DFT results

rev-vdW-DF2 predicts that a parallel bilayer of CdI₂-type ZnBr₂ on ZrS₂ in AbC AbC stacking (atomic planes listed from the bottom, A/B/C for anions, layers strained to share one in-plane unit cell) (remark: not checked against measurements; sensitive to the choice of valence shells) has an interlayer spacing between the facing atomic planes of 3.089 Å.
PBEsol on HSE06 geometries gives the Sn–vacancy pair in diamond (C) (charge +1, spin 1/2, about C2h symmetry, nucleus: C with 4 C at 1.51 to 1.56 Å, 1.51 Å from the atom with the most spin, mean of 4 alike) (remark: not a gapped ground state in this method) an isotropic ¹³C hyperfine coupling a of -4.75 MHz, an axial ¹³C hyperfine coupling b (A∥ = a + 2b) of 1.25 MHz and a net spin on the atom (in its Voronoi cell) of 0.006 electrons.
r2SCAN predicts that an O atom (bonded to 2 Ga and 2 Zn; 2.81 Å from the defect) at interstitial H (charge +1; as a hydroxyl; nearest metals Zn at 2.3 Å, Zn at 2.3 Å, Ga at 2.4 Å, Zn at 2.5 Å and Ga at 3.0 Å) in gallium zinc oxide (amorphous, 1 Ga per 1 Zn) (remark: such values missed their lab check; a learned potential made the glass) has a quadrupole coupling C_Q of ¹⁷O of 3.81 MHz and a field-gradient asymmetry η of 0.18.
r2SCAN on r2SCAN+rVV10 geometries gives one CO2 molecule in non-crystalline GeSe₂ (most stable site in a single supercell, center 2.96 Å from the nearest unperturbed host atom, shortest guest–host distance d(O–Se) = 3.05 Å) (remark: not checked against measurements; a learned potential made the glass) a solution energy (from the free gas, negative if bound) of 0.03 eV.
HSE06 predicts that interstitial O near the orthorhombic HfO₂(100)/amorphous SiO₂ interface (1.2 Å into the amorphous SiO2 from interface 1, bonded to 2 O at charge +2, bonded to 1 Hf + 1 Si at charge -2, Fermi level at the VBM of orthorhombic HfO2, against O2 molecules) (remark: one site in one model; not checked against measurements) has a formation energy (charge 0) of 0.95 eV and a formation energy (charge -1) of 3.68 eV.
r2SCAN-D4/SMD//B3LYP-D4 with no outer waters gives the aqueous conversion of [Ce(CHO2)(H2O)7]²⁺ (dodecahedral, doublet, ligand bound by 1 carboxyl O) to [Ce(CHO2)(H2O)7]²⁺ (capped square antiprismatic, doublet, ligand bound by 2 carboxyl O) (ligand, in any protonation state: formate) (remark: not checked against measurements; Ce's f orbital was held fixed, which can move it by several kJ/mol) a standard Gibbs energy change at 25 °C of 4.0 kJ/mol.
B3LYP-D4/C-PCM predicts that the first transition state in the aqueous oxidation of the Si-C bond of SiF3-CH2SiH3 (a cluster model of SiC or SiCO) by H2O2 (3 further explicit waters, etchant at 1 mol/L, multistep oxidation; at this point: Si-O forms and H transfer) has a Si-C distance (bond to the leaving group) of 1.852 Å, a magnitude of the imaginary frequency of 212 cm-1, a Si-O distance (forming bond) of 1.878 Å and an angle between the forming bond and the bond to the leaving group of 93 degrees.
RPBE//rev-vdW-DF2 predicts that the reaction Ni(CH2CHCH2)2* → Ni(CH2CHCH2)* + CH2CHCH2* on Ni/Si-terminated NiSi(111) precovered with 2.6 H per nm² (1.16 nm² cell) (remark: the layer rearranges into a higher form than its reference, and a lower one may exist) has an activation barrier from the adsorbed reactant of 0.56 eV, an energy of the transition state relative to the gas-phase reactant of -0.11 eV and an energy of the transition state less that on the clean surface, both relative to the gas of 0.85 eV.
PBEsol on HSE06 geometries predicts that Na on Zn's site next to a vacancy of O in wurtzite ZnO (space group P63mc) (charge 0, spin 1/2, about Cs symmetry, nucleus: Zn with 3 O at 1.93 Å, 3.36 Å from the atom with the most spin) (remark: this charge is never the stable one) has a quadrupole coupling eQVzz/h of ⁶⁷Zn of 47.8 MHz and a net spin on the atom (in its Voronoi cell) of 0.127 electrons.
rev-vdW-DF2 gives MoP(PF₃)₂/β-Mo₂N(001) (mixed Mo/N termination) (remark: this method missed its lab check) a formation energy (against Mo(s), HF(g), PH3(g) and H2(g)) of -6.63 eV.
r2SCAN predicts that an O atom (bonded to 4 Ga; to 3 Ga without the defect; 3.62 Å from the defect) at an O vacancy with two H 2.7 and 4.2 Å away (charge +2; as one H on metal and a hydroxyl; the missing O was bonded to 3 Ga; the metals nearest to the vacant site are Ga at 2.0 Å, Ga at 2.1 Å, Ga at 2.4 Å, Ga at 2.8 Å and Ga at 3.4 Å) in gallium zinc oxide (amorphous, 5 Ga per 1 Zn) (remark: not checked against measurements; a learned potential made the glass; without the cell's charged background, about 0.2 eV higher per unit of positive charge; with the core hole its sign may differ) has an initial-state O 1s binding-energy shift (relative to its element's mean in the defect-free film) of 0.35 eV and an initial-state O 1s binding-energy shift (relative to the same atom without the defect) of 0.08 eV.
rev-vdW-DF2 gives NH₃* → NH₂* + H* on Ir(100) a N-H distance in the transition state (breaking bond) of 1.37 Å, a magnitude of the transition state's imaginary frequency (rigid slab) of 1116 cm-1, a net Bader charge on the adsorbate in the transition state of 0.04 e and a zero-point correction to the forward barrier of -0.17 eV.